DFT results

B2GP-PLYP-D3(BJ)//ωB97X-D3(BJ) predicts that the gas-phase dissociative ionization e⁻ + SnCl2(OMe) → SnCl2 + OCH3⁺ (rearranged) + 2 e⁻ (remark: not checked against measurements) has an E_th (thermochemical, 0 K) of 8.45 eV. PBE0-D3(BJ)//ωB97X-D3(BJ) predicts that the gas-phase dissociative electron attachment e⁻ + AsH2(iPr) → AsH(iPr)⁻ + H (remark: not checked against measurements) has an E_th (thermochemical, 0 K) of 2.03 eV. PBE0-D3(BJ)//ωB97X-D3(BJ) gives the process CHFClI(g) + e⁻ → CHFCl(g) + I⁺(g) + 2e⁻ an E_th (thermochemical, 0 K) of 12.38 eV. r²SCAN-D4//ωB97X-D3(BJ) gives the reaction SnCl3I(g) + e⁻ → SnCl2I(g) + Cl⁻(g) (remark: not checked against measurements) an E_th (thermochemical, 0 K) of -0.18 eV.